- pristine Mo(110) compared with an amorphous Si₃N₄ surface carrying 4.3 NH₂ and 4.3 NH groups per nm², initial uptake of bis(ethylbenzene)molybdenum after the inhibitor acetylacetone (enol) (100 Pa; a layer with a one-molecule gap in each cell wherever it stays), precursor partial pressure 10 Pa: transition-state theory on rev-vdW-DF2//r²SCAN+rVV10 (no better than guessing on published processes) (remark: this method missed its lab check on sticking probabilities; first steps on ideal surfaces, not a film's selectivity; one patch of a glass that a learned potential made; the slab has a lower form; this approach missed its lab check on selectivity; uptake on Mo(110) may be too high; uptake on Si3N4 is rough) log10 of the uptake selectivity for Mo(110) over Si₃N₄ (ratio of rates) at 150 °C 14.2, log10 of the uptake selectivity for Mo(110) over Si₃N₄ (ratio of rates) at 250 °C 11.7, log10 of the uptake selectivity for Mo(110) over Si₃N₄ (ratio of rates) at 350 °C 9.9